crystal  case  functional  remark  nuclear quadrupole coupling constant C_Q of ⁶⁷Zn [MHz]  η_Q
amorphous Ga-Zn-O with Ga:Zn = 1:5  Zn atom (bonded to 4 O; 3.49 Å from the defect) at an O vacancy holding one H (charge -1; as H on metal; the missing O was bonded to 4 Zn; nearest metals Zn at 1.6 Å, Zn at 1.8 Å, Zn at 1.8 Å, Zn at 2.5 Å and Zn at 3.4 Å)  DFT-r2SCAN  such values missed their lab check; a learned potential made the glass; metals trap two of the electrons, and in HSE06 such forms are almost never as stable as charge +1  -15.3  0.71